Computed values

Calculations on a (100) slab of tetragonal Cr₂As in P4/nmm, No. 129 (film thickness 10.5 Å) with r2SCAN yield a surface energy of 0.26 J/m2.